Simulation summary

1. monoclinic hafnium dioxide, palladium on the hafnium site, overall spin moment 0 μB when the defect charge is -2, 1 μB when it is -3: HISS (remark: the host also self-traps holes; such values missed their lab check) Eem^vert (h⁺ capture, initial q = -3) 3.49 eV, vertical excitation energy from the VBM to the defect level, initial charge state -2 6.45 eV